Calculated properties

We ran GGA-PBEsol on the band of the bend of SiH bonded to Ge and two Si (mixed with the wag of PH2 bonded to Ge; 3 modes per cell) at the reacting site after the step PH3(g) → PH2* + H* (at two bonded surface atoms (bare Ge and bare Ge)) on Si(110) with adsorbed H covering the rest of the surface (1.3 nm² cell) (remark: the product may have lower forms) and found that its intensity-weighted average harmonic wavenumber is 598 1/cm. We ran PBEsol on HSE06 geometries on the hafnium-hafnium pair (Hf_La–Hf_La) in hexagonal La2O3 (charge -1, spin 1/2, about C1 symmetry, nucleus: La with 7 O at 2.37 to 3.10 Å, with the most spin) (remark: this charge is never the stable one; the cell is far too small for this state; the isotropic part lacks core polarization) and found that its ¹³⁹La Fermi contact hyperfine coupling is 63.1 MHz and its ¹³⁹La dipolar hyperfine term A_dip (A∥ = A_iso + 2A_dip) is 7.79 MHz. We ran r2SCAN with a full core hole on an O atom (of a hydroxyl; neighbours Ga at 1.84 Å (which has 5 O), Zn at 1.93 Å (4 O); H at 0.993 Å; 0.99 Å from the defect) at interstitial H (charge +1; as a hydroxyl; nearest metals Zn at 2.5 Å, Ga at 2.5 Å, Ga at 2.6 Å, Zn at 2.6 Å and Ga at 2.7 Å) in a-InGaZnO (In:Ga:Zn = 1:4:1) (remark: such values missed their lab check; a learned potential made the glass) and found that its E_onset(with defect) − E_onset(without defect) for the same atom's O K-edge absorption is 1.80 eV and its shift of the intensity-weighted mean energy of the O K-edge absorption vs. the same atom with the defect absent is 1.44 eV. We ran HSE on the hafnium-nitrogen pair (Hf_Al–N_O) in α-Al2O3 [R-3c] (charge -1, spin 1/2, about C1 symmetry, nucleus: O with 4 Al at 1.85 to 1.98 Å, 3.36 Å from the atom with the most spin) and found that its isotropic ¹⁷O hyperfine constant A_iso is -12.1 MHz, its axial component of the ¹⁷O hyperfine tensor, (A∥ − A_iso)/2 is -1.23 MHz, its quadrupolar coupling constant χ of oxygen-17 is 2.28 MHz, its electric field gradient asymmetry parameter is 0.39, its Voronoi atomic spin population ρ is 0.022 electrons and its net s-electron spin within the atom's projector augmented-wave sphere is 0.001 electrons.